{"compound": "In-Zn-O in the amorphous phase (In:Zn at. ratio 1:3)", "system": "O atom (bonded to 3 In and 1 Zn at 2.10 to 2.20 Å), sample 6, generated by quenching, no defect introduced", "method": "LAK on r2SCAN geometries", "remark": "such values missed their lab check; a learned potential made the glass", "¹⁷O quadrupole coupling constant (C_Q) [MHz]": 2.29}
{"compound": "CHF3 adsorbed on bare In0.5Ga0.5As(110)", "system": "coverage 0.69 per nm², intact", "method": "HSE06-D3//r2SCAN+rVV10", "remark": "the same calculation in r2SCAN+rVV10 missed its lab check; the alloy is an ordered stand-in", "adsorption energy (negative if bound) [eV]": -0.28}
{"compound": "AlN (aluminium nitride)", "system": "boron-magnesium pair (B_Al–Mg_Al), charge 0, spin 1/2, about Cs symmetry, nucleus: Mg with 4 N at 2.02 to 2.12 Å, part of the defect, 3.08 Å from the atom with the most spin", "method": "r2SCAN on HSE06 geometries", "remark": "the isotropic part lacks core polarization", "isotropic HFCC of magnesium-25 [MHz]": -0.11, "axial component b of the ²⁵Mg hyperfine tensor (A∥ = A_iso + 2b) [MHz]": -0.10}
{"compound": "GaAs (gallium monoarsenide)", "system": "gallium-gallium pair (Ga_As–Ga_As), charge 0, spin 1, about Cs symmetry, nucleus: Ga with 3 As at 2.44 to 2.45 Å and 1 Ga at 2.57 Å, 2.57 Å from the atom with the most spin, mean of 2 alike", "method": "r2SCAN on HSE06 geometries", "remark": "the ground state is unsure; the isotropic part lacks core polarization; in a test radical the isotropic part was over 25% off the all-electron value", "⁶⁹Ga isotropic hyperfine coupling [MHz]": 139, "axial hyperfine coupling constant b of ⁶⁹Ga (with A∥ = a + 2b) [MHz]": 33.4}
{"compound": "Ir(111), with a quarter layer of O in fcc hollows (2×2)", "system": "Cl atom (bonded to 2 Ir of the surface) of reacted SiMe2Cl2 (split into C2H6ClSi (on Ir and O) and Cl (on Ir)), coverage 0.98 per nm²", "method": "r2SCAN ΔSCF on r2SCAN+rVV10 geometries", "remark": "its lab check passed, but had no case like this; other products may be lower", "EB(Cl 2p3/2) (EF = 0, calibrated to one experimental line) [eV]": 198.14}
{"compound": "an extra Ga atom in amorphous ZrO2", "system": "charge +3, Fermi level at mid-gap, mean over cells' lowest sites", "method": "HSE06 on r2SCAN geometries", "remark": "not checked against measurements; a learned potential made the glass", "E_sol vs. isolated Ga atom [eV]": -4.85}
{"compound": "α-cristobalite SiO₂(101) with a single-silanol density of 4.9 nm⁻²", "system": "band of the symmetric Si-C stretch of CH3 bonded to Si (mixed with the symmetric Si-O stretch of O bonded to two Si; one mode per cell) at the reacting site before the step O-SiMe3* + SiCl4 → O-SiCl3* + SiMe3Cl (earlier: SiMe3(NMe2) binds at O-H and loses NMe2 as HNMe2), in-plane cell area of 1.6 nm²", "method": "r2SCAN+rVV10", "remark": "such values missed their lab check in r2SCAN+rVV10; less sure, as it couples to atoms that were held", "harmonic frequency [cm⁻¹]": 600, "harmonic wavenumber with deuterium substituted for hydrogen [cm⁻¹]": 545}
{"compound": "perovskite BaTiO₃/BaZrO₃ (001) superlattice", "system": "2 and 2 cation planes in turn, stress-free, space group Pnc2, pseudocubic axes a ≤ b", "method": "PBEsol on r2SCAN+rVV10 geometries", "remark": "this method missed its lab check", "ion-clamped dielectric constant in the a direction": 5.10, "b-axis optical permittivity": 5.10, "electronic (ion-clamped) permittivity along c": 5.37}